interstitial O near the SiO2/Al0.25Ga0.75N interfaces on both polar faces, 5.1 Å into the Al0.25Ga0.75N from interface 2, the N face, (000-1), of Al0.25Ga0.75N against SiO2, bonded to 2 Al + 2 Ga at charge +2, bonded to 3 Al at charge -2
functional: HSE
remark: one site in one model; the defect moves or rebonds away from this site
total spin magnetisation in charge state +2: 2 μB
nearest-neighbour distance of the O atom (O–Al), q = +2: 1.865 angstrom
intrinsic atomic orbital (IAO) partial charge of O in charge state +2: -0.77 e
Hirshfeld spin on the main spin-bearing atom, N, q = +2: 0.71 μB

single Ti adatom on a free-standing WS2 (2H) monolayer at 2% biaxial compression
functional: HSE
remark: the same atoms are lower as another defect; such sites, shapes and spins missed their lab check
net spin magnetic moment (q = -1): 5 μB
dNN(Ti–S), q = -1: 2.35 angstrom
height of the Ti atom above the outermost atomic plane (q = -1): 1.50 angstrom
Bader net charge on titanium in charge state -1: 0.94 e

isolated Si atom on free-standing 1L h-BN with a hexagonal six-atom pore whose 6 rim atoms are each bonded to one H, as landed
functional: r2SCAN+rVV10
total magnetic moment: 0.00 μB

O vacancy with added H near the interface of Al2O3 on In0.5Ga0.5As(001) terminated by As, a-Al2O3, 1.0 Å from interface 1 = upper As-terminated In0.5Ga0.5As(001) surface in contact with Al2O3
functional: HSE
remark: one site in one model
total spin magnetisation in charge state -1: 0.00 μB
nearest-neighbour distance of the H atom (H–Al), q = -1: 1.575 angstrom
intrinsic atomic orbital (IAO) partial charge of H in charge state -1: -0.24 e

N_O with added F near the a-SiO2/a-InGaZnO4 interface, 1.3 Å into the a-InGaZnO4 from interface 1
functional: HSE
remark: one site in one model; its depth differs with its charge
total spin magnetisation in charge state +4: 0.00 μB

one C atom on suspended monolayer hexagonal BN with a hexavacancy of one ring, as landed
functional: rev-vdW-DF2 on r2SCAN+rVV10 geometries
total magnetic moment: 2 μB

interstitial O near the interface of amorphous HfO2 on amorphous In2O3, 1.7 Å into the amorphous HfO2 from interface 2, bonded to 2 In + 1 O at charge +2, bonded to 2 Hf + 1 In at charge -2
functional: HSE
remark: one site in one model; the defect moves or rebonds away from this site
total spin magnetisation in charge state -2: 0.00 μB
nearest-neighbour distance of the O atom (O–Hf), q = -2: 2.029 angstrom
intrinsic atomic orbital (IAO) partial charge of O in charge state -2: -0.81 e

V_O defect in the vicinity of the interface between HfO2/SiO2 and Si0.75Ge0.25(001) coherently strained to Si, a-SiO2, 1.3 Å from interface 1 = upper Si0.75Ge0.25(001) surface in contact with SiO2, 2×Si coordination
functional: HSE
remark: one site in one model
total spin magnetisation in charge state +1: 1 μB
closest Si–Si distance across the vacancy at charge +1: 4.42 angstrom
Hirshfeld spin on the main spin-bearing atom, Si, q = +1: 0.57 μB

O atom in an interstitial position near the boundary between monoclinic ZrO2(001) and amorphous SiO2, 2.4 Å into the monoclinic ZrO2 from interface 1, bonded to 1 O at charge +2, bonded to 1 Si + 1 Zr at charge -2
functional: HSE
remark: one site in one model; the defect moves or rebonds away from this site
total spin magnetisation in charge state 0: 0.00 μB
nearest-neighbour distance of the O atom (O–Si), q = 0: 1.586 angstrom
intrinsic atomic orbital (IAO) partial charge of O in charge state 0: -0.89 e

an adatom of Ti on free-standing monolayer SnSe (puckered)
functional: HSE
remark: the same atoms are lower as another defect; such sites, shapes and spins missed their lab check
net spin magnetic moment (q = +2): 2 μB
dNN(Ti–Se), q = +2: 2.53 angstrom
height of the Ti atom above the outermost atomic plane (q = +2): 0.72 angstrom
Bader net charge on titanium in charge state +2: 1.24 e
net spin magnetic moment (q = +1): 1 μB
dNN(Ti–Se), q = +1: 2.37 angstrom

Si vacancy near the interface of nitrided SiO2 on the polar faces of 4H-SiC, 0.6 Å into the 4H-SiC from interface 1, the Si face, (0001), of 4H-SiC against nitrided SiO2, at a site bonded to 3 C + 1 N
functional: HSE
remark: one site in one model
total spin magnetisation in charge state -2: 2 μB
closest C–C distance across the vacancy at charge -2: 3.29 angstrom
Hirshfeld spin on the main spin-bearing atom, C, q = -2: 0.52 μB

a Ga vacancy with added 3 H near the interface of amorphous Al2O3 on β-Ga2O3(-201), 2.3 Å into the β-Ga2O3 from interface 1
functional: HSE
remark: one site in one model
total spin magnetisation in charge state 0: 0.00 μB

In on Hf's site near the interface of amorphous HfO2 on amorphous In3GaZn2O8, 1.2 Å into the amorphous HfO2 from interface 2, at a site bonded to 6 O
functional: HSE
remark: one site in one model
total spin magnetisation in charge state +1: 0.00 μB
nearest-neighbour distance of the In atom (In–O), q = +1: 2.076 angstrom
intrinsic atomic orbital (IAO) partial charge of In in charge state +1: 1.14 e

substitutional N on an O site near the amorphous Al2O3/amorphous In3GaZn2O8 interface, layer: amorphous In3GaZn2O8, distance from interface 1: 0.1 Å, bonded atoms: 1 Al + 1 Ga + 1 In
functional: HSE
remark: one site in one model; its depth differs with its charge
total spin magnetisation in charge state +3: 2 μB
nearest-neighbour distance of the N atom (N–O), q = +3: 1.225 angstrom
intrinsic atomic orbital (IAO) partial charge of N in charge state +3: -0.18 e
Hirshfeld spin on the main spin-bearing atom, N, q = +3: 1.01 μB

V_O–Cl pair near the orthorhombic Hf0.5Zr0.5O2(100)/amorphous Al2O3 heterointerface, 0.0 Å into the a-Al2O3 from interface 1
functional: HSE
remark: one site in one model
total spin magnetisation in charge state +2: 1 μB
nearest-neighbour distance of the Cl atom (Cl–Al), q = +2: 2.412 angstrom
intrinsic atomic orbital (IAO) partial charge of Cl in charge state +2: -0.09 e
Hirshfeld spin on the main spin-bearing atom, O, q = +2: 0.77 μB

interstitial H near the Si3N4/Al0.25Ga0.75N interfaces on both polar faces, within amorphous Si3N4, 5.7 Å from interface 2, where it meets the (000-1) nitrogen face of Al0.25Ga0.75N, attached to 1 N at charge +1 versus 1 Si at charge -1
functional: HSE
remark: one site in one model; its rebonding leaves an atom further out short of a bond; the H stays a proton, with its electrons on the stack's own atoms
total spin magnetisation in charge state 0: 1 μB
nearest-neighbour distance of the H atom (H–N), q = 0: 1.013 angstrom
intrinsic atomic orbital (IAO) partial charge of H in charge state 0: 0.29 e
Hirshfeld spin on the main spin-bearing atom, Si, q = 0: 0.47 μB